Computed values

[r²SCAN+rVV10] orthorhombic Sn2TeSe (Pmn21): formation energy = -0.4 eV atom⁻¹